Relaxed structures from a DFT study of Ti on Zr's site next to a vacancy of O in ZrO2 (P21/c); on the O site with 3 Zr at a mean 2.09 Å

They can include metastable forms, forms that only their symmetry keeps from distorting, and reference structures, such as a clean host or a free molecule. Many lattices were held, and may come from another functional. Learned potentials proposed many of the starting structures, and made any amorphous part.

A supercell with the defect (95 O, 1 Ti and 47 Zr atoms, charge +1, net moment 1 μB), relaxed in HSE06:
143
Lattice="-4.2917 -10.4497 -5.2508 4.2917 -10.4497 5.2508 -11.1685 5.2249 5.2802" pbc="T T T"
Zr -3.387 -10.236 -3.743
O -4.95 -9.104 -2.766
O -4.503 -11.775 -2.491
O -4.488 -6.571 -2.502
O -7.735 -9.491 -1.883
O -2.636 -14.808 -1.811
O -2.619 -9.545 -1.845
O -2.603 -4.31 -1.847
Zr -6.063 -10.667 -1.516
Zr -6.046 -5.458 -1.529
Zr -3.827 -13.282 -1.098
Zr -8.966 -8.054 -1.085
Zr -3.803 -8.058 -1.099
O -2.099 -17.497 -0.882
O -2.109 -12.178 -0.796
O -7.274 -12.131 -0.757
O -12.396 -6.954 -0.77
O -7.262 -6.917 -0.766
O -2.093 -6.931 -0.762
O -0.222 -19.709 -0.165
O -5.384 -14.413 -0.108
O -0.218 -14.419 -0.136
O -10.524 -9.183 -0.102
O -5.347 -9.176 -0.116
O -0.237 -9.195 -0.119
O -10.532 -3.955 -0.102
O -0.223 -3.964 -0.126
O -5.361 -3.949 -0.135
O -4.922 -11.723 0.14
O -10.071 -6.494 0.145
O -4.925 -6.493 0.127
O -3.053 -13.96 0.802
O -8.177 -8.763 0.782
O -2.997 -8.748 0.801
O -13.37 -3.509 0.81
O -8.189 -3.525 0.794
O -3.027 -3.498 0.761
Zr -1.33 -18.117 1.069
Zr -1.352 -12.864 1.097
Zr -6.496 -12.834 1.119
Zr -11.636 -7.622 1.121
Zr -6.49 -7.612 1.113
Zr -1.322 -7.6 1.093
Zr -11.66 -2.396 1.118
Zr -6.494 -2.391 1.11
Zr -1.334 -2.36 1.097
Zr 0.922 -10.339 1.416
Zr 0.906 -15.462 1.519
Zr -9.394 -10.235 1.539
Zr -4.228 -10.225 1.538
Zr -9.4 -5.006 1.55
Zr -4.253 -4.984 1.507
Zr 0.91 -4.991 1.525
Zr -4.254 0.215 1.535
Zr -4.243 -15.441 1.559
O -2.55 -16.634 1.806
O -2.492 -11.327 1.844
O -2.552 -6.117 1.826
O -7.69 -11.357 1.87
O -7.705 -6.151 1.881
O -12.837 -6.122 1.851
O -7.694 -0.905 1.851
O -2.559 -0.922 1.871
O -5.803 -14.324 2.526
O -0.653 -14.339 2.493
O -10.964 -9.127 2.525
O -5.784 -9.105 2.517
O -10.968 -3.887 2.526
O -5.821 -3.878 2.506
O -0.658 -3.855 2.505
O -5.814 1.342 2.529
O -0.299 -9.136 2.638
O -0.171 -11.795 2.733
O -5.362 -17.014 2.758
O -10.512 -11.799 2.769
O -5.342 -11.783 2.77
O -10.513 -6.581 2.768
O -5.358 -6.559 2.764
O -0.261 -6.534 2.751
O -10.516 -1.349 2.779
O -5.359 -1.335 2.759
O -8.622 -14.772 3.434
O -3.459 -14.773 3.407
O -8.613 -9.528 3.425
O -3.423 -9.516 3.415
O -8.64 -4.324 3.447
O -3.485 -4.286 3.39
O -8.636 0.88 3.439
Zr -12.076 -10.68 3.733
Zr -1.752 -10.683 3.748
Zr -12.095 -5.45 3.725
Zr -6.923 -5.443 3.749
Zr -1.823 -5.401 3.714
Zr -6.932 -0.23 3.75
Zr -6.926 -15.897 3.75
Zr -6.923 -10.678 3.753
Zr -12.068 -0.214 3.751
Zr 0.518 -13.268 4.142
Zr -9.848 -13.312 4.161
Zr -4.677 -13.286 4.168
Zr -9.82 -8.073 4.165
Zr -4.681 -8.054 4.163
Zr -9.831 -2.833 4.183
Zr -4.689 -2.816 4.172
Zr -9.82 2.378 4.179
Zr 0.356 -7.894 4.256
O -8.134 -12.155 4.489
O -2.959 -12.154 4.466
O 2.214 -12.057 4.456
O -2.972 -6.917 4.484
O -8.124 -1.736 4.49
O -8.164 -6.88 4.552
O -6.252 -9.17 5.148
O -6.246 -3.949 5.145
O -1.136 -9.159 5.164
O -10.983 -11.745 5.395
O -5.79 -11.724 5.395
O -0.627 -11.71 5.372
O -10.954 -6.513 5.372
O -5.803 -6.492 5.397
O -0.639 -6.499 5.386
O -10.934 -1.277 5.413
O -5.792 -1.274 5.394
O -10.889 3.908 5.429
O 1.291 -8.86 5.877
O -3.904 -3.52 6.044
O -9.074 -8.714 6.083
O -3.929 -8.735 6.063
O -9.078 -3.529 6.132
O -9.054 1.707 6.076
Zr -7.37 -7.585 6.406
Zr -2.251 -7.623 6.395
Zr -7.358 -2.409 6.393
Zr -5.121 -10.235 6.797
Zr -5.124 -4.994 6.802
O -8.56 -11.353 7.119
O -3.411 -6.121 7.114
O -8.55 -0.888 7.099
O -8.561 -6.047 7.247
O -6.679 -9.108 7.776
O -6.674 -3.893 7.785
O -6.194 -6.583 8.024
Ti -7.601 -5.593 9.074
